formula	case	theory	remark	result
bare Ru(0001)	reaction Hf(OiPr)4 → C12H27HfO4* + H* (by C-H scission; Hf(OiPr)4 = tetraisopropoxohafnium) at a full inhibitor layer of (dimethylamino)trimethylsilane (bound by SiMe3(NMe2) → SiC5H14N* + ½ H2; 1.9 per nm²), less one molecule per cell,, 1.57 nm² cell	optB88-vdW//r²SCAN+rVV10	not checked against measurements	transition-state energy (relative to the separated reactants) -1.11 eV; activation barrier (from the adsorbed state) 0.85 eV; shift of the transition-state energy by the inhibitor (inhibited less uninhibited surface, each at its best site) 1.02 eV; reaction energy (from the separated reactants to the adsorbed products) -1.86 eV
amorphous Si$_{3}$N$_{4}$ with 4.3 NH$_{2}$ and 4.3 NH per 100 Å² of surface	reaction N-H* + Ru(C6H6)(chd) → N-Ru(C6H6)(chd·H)* (Ru(C6H6)(chd) = (benzene)(1,3-cyclohexadiene)ruthenium) at a full inhibitor layer of acetylacetone (enol) (bound by Hacac + NH2* → C5H7O2* + NH3; 3.4 per nm²), lateral cell area: 1.16 nm²	optB88-vdW//r²SCAN+rVV10	not checked against measurements; from a constrained structure, not a true saddle; its edge-sharing tetrahedra may be unusually reactive; one patch of a glass that a learned potential made; the slab has a lower form	transition-state energy (relative to the separated reactants) 5.28 eV; activation barrier (from the adsorbed state) 6.04 eV; shift of the transition-state energy by the inhibitor (inhibited less uninhibited surface, each at its best site) 4.69 eV
pristine TiN(100)	reaction WCl5 → WCl4* + Cl* at a full inhibitor layer of butanethiol (bound by BuSH → C4H9S* + ½ H2; 5.6 per nm²), lateral cell area: 1.78 nm²	rev-vdW-DF2//r²SCAN+rVV10	not checked against measurements; from a constrained structure, not a true saddle; the inhibitors move aside, over an unknown barrier; the reference layer relaxed to a lower form; the top may be a constrained point on the way into the layer	transition-state energy (relative to the separated reactants) 2.20 eV; shift of the transition-state energy by the inhibitor (inhibited less uninhibited surface, each at its best site) 6.45 eV
bare molybdenum(110)	reaction C2H5O* + H2O → EtOH + OH* at a full inhibitor layer of ethanol (bound by EtOH → C2H5O* + ½ H2; 5.9 per nm²), lateral cell area: 1.54 nm²	RPBE//r²SCAN+rVV10	r2SCAN+rVV10 missed its lab check on layers' densities and losses; a barrierless path may exist; the reference surface relaxed to a lower form	transition-state energy (relative to the separated reactants) 0.14 eV
bare tungsten(110)	reaction [C5H4N]* + Ru(tmm)(CO)3 → [C5H4N]Ru(tmm)(CO)2* + CO (Ru(tmm)(CO)3 = tricarbonyl(trimethylenemethane)ruthenium) at a full inhibitor layer of pyridine (bound by pyridine → C5H4N* + ½ H2; 4.7 per nm²), lateral cell area: 1.48 nm²	optB88-vdW//r²SCAN+rVV10	not checked against measurements; from a constrained structure, not a true saddle; other bonds change too	transition-state energy (relative to the separated reactants) 2.76 eV; activation barrier (from the adsorbed state) 3.35 eV
bare cobalt(0001)	reaction MoO2Br2 → MoOBr2* + O*, lateral cell area: 0.84 nm²	RPBE//r²SCAN+rVV10	r2SCAN+rVV10 missed its lab check on barriers; from a constrained structure, not a true saddle	transition-state energy (relative to the separated reactants) 0.05 eV
bare Cu(111)	reaction [C2H5O]* + Hf(OtBu)4 → OtBu* + [C2H5O]Hf(OtBu)3 (Hf(OtBu)4 = tetrakis(tert-butoxo)hafnium) at a full inhibitor layer of ethanol (bound by EtOH → C2H5O* + ½ H2; 4.7 per nm²), less one molecule per cell,, 1.48 nm² cell	rev-vdW-DF2//r²SCAN+rVV10	not checked against measurements; from a constrained structure, not a true saddle	transition-state energy (relative to the separated reactants) 0.55 eV; activation barrier (from the adsorbed state) 1.32 eV
amorphous HfO$_{2}$ surface bearing 6.7 OH groups per nm²	reaction O-[C4H12NSi]* + Hf(MeCp)2Me(OMe) → O-Hf(MeCp)2(OMe)* + [C4H12NSi]Me (Hf(MeCp)2Me(OMe) = methoxo(methyl)bis(methylcyclopentadienyl)hafnium) at a full inhibitor layer of bis(dimethylamino)dimethylsilane (bound by SiMe2(NMe2)2 + H* → SiC4H12N* + C2H7N; 1.7 per nm²), less one molecule per cell,, lateral cell area: 1.19 nm²	ωB97M-V//r²SCAN+rVV10	not checked against measurements; an unconfirmed saddle; one patch of a glass that a learned potential made; other bonds change too	transition-state energy (relative to the separated reactants) 1.42 eV; activation barrier (from the adsorbed state) 2.98 eV
amorphous Al$_{2}$O$_{3}$ surface bearing 7.2 OH groups per nm²	reaction O-H* + Si3H8 → O-SiH2(SiH3)* + SiH4, lateral cell area: 1.11 nm²	r²SCAN+rVV10	this method missed its lab check on barriers; a higher saddle may lie on the way; one patch of a glass that a learned potential made; other bonds change too; the slab has a lower form	transition-state energy (relative to the separated reactants) 0.24 eV
otherwise H-covered 4H-SiC(000-1) with bilayer steps	reaction SiH2(g) + CH3* → CH2(SiH3)* (insertion in a surface bond) at a surface Si atom at a step's edge, a neighbouring Si bears H, 2.62 nm² cell	RPBE//r²SCAN+rVV10	not checked against measurements; a structure isn't fully relaxed	transition-state energy (relative to the separated reactants) 0.80 eV
hydroxylated monoclinic ZrO$_{2}$ ($\bar{1}$11) surface with a bridging OH density of 4.5 nm⁻²	reaction O-H* + HfCl4 → O-HfCl3* + HCl, lateral cell area: 1.33 nm²	rev-vdW-DF2//r²SCAN+rVV10	r2SCAN+rVV10 missed its lab check on barriers; a higher saddle may lie on the way; an unconfirmed saddle; the saddle covers only part of the step; the saddle may be that of another motion	transition-state energy (relative to the separated reactants) -1.96 eV
methylated amorphous SiO$_{2}$ with 2.8 Si-CH$_{3}$/nm² and 1.4 OH/nm² (model of SiOCH)	reaction [CHO2]* + Ru(EtCp)2 → EtCp* + [CHO2]Ru(EtCp) (Ru(EtCp)2 = bis(ethylcyclopentadienyl)ruthenium) at a full inhibitor layer of HCOOH (bound by HCOOH + OH* → CHO2* + H2O; 1.4 per nm²), lateral cell area: 1.45 nm²	ωB97M-V//r²SCAN+rVV10	not checked against measurements; from a constrained structure, not a true saddle; one patch of a glass that a learned potential made; the slab may have a lower form	transition-state energy (relative to the separated reactants) 2.89 eV; activation barrier (from the adsorbed state) 3.66 eV
fluorinated silicate glass (SiOF) containing 7 at.% F (Si$_{36}$F$_{8}$O$_{68}$ cell)	reaction Si-O + NH3 → Si-NH2 + H-O of one molecule with one Si-O bond, for a single 1.61 Å bond selected for its low transition-state energy, attacked Si coordinated by 1 F and 3 O, leaving O by 2 Si, Si–O–Si angle 135°	rev-vdW-DF2 on r²SCAN+rVV10 geometries	barely checked against measurements; the glass is a bond-switching model; probably about 0.2 eV too low, to judge by coupled cluster on molecules	transition-state energy (relative to the free gas and the empty glass) 0.62 eV
amorphous carbon-doped silicon oxide (SiCOH) with a methyl/Si molar ratio of two thirds (represented by Si$_{27}$C$_{18}$O$_{45}$H$_{54}$)	reaction Si-O + CH3OH → Si-OCH3 + H-O of one molecule with one Si-O bond, single 1.63 Å bond picked for low TS energy, attacked Si 4-fold coordinated by O, leaving O 2-fold coordinated by Si, bond angle at that O 134°	r²SCAN+rVV10	barely checked against measurements; the glass is a bond-switching model; probably about 0.2 eV too low, to judge by coupled cluster on molecules	transition-state energy (relative to the free gas and the empty glass) 0.82 eV; activation barrier (from the molecule's lowest state beside the bond) 1.35 eV
Si(100)-(2×1), with one H on each dimer atom	reaction [C4H9O3P]H* + Hf(NMe2)4 → [C4H9O3P]Hf(NMe2)3* + HNMe2 (Hf(NMe2)4 = tetrakis(dimethylamido)hafnium) at a full inhibitor layer of butylphosphonic acid (bound by BuPO3H2 + H* → PC4H10O3* + H2; 5.1 per nm²), 1.18 nm² cell	optB88-vdW//r²SCAN+rVV10	not checked against measurements; from a constrained structure, not a true saddle	transition-state energy (relative to the separated reactants) 3.45 eV; activation barrier (from the adsorbed state) 4.43 eV
clean (001) surface of C54-type TiSi$_{2}$	reaction RuCpEt(CO)2 → Ru(C5H5)(CO)2* + Et* (RuCpEt(CO)2 = dicarbonyl(cyclopentadienyl)(ethyl)ruthenium), lateral cell area: 1.57 nm²	rev-vdW-DF2//r²SCAN+rVV10	r2SCAN+rVV10 missed its lab check on barriers; a higher saddle may lie on the way; the slab has a lower form	transition-state energy (relative to the separated reactants) -1.39 eV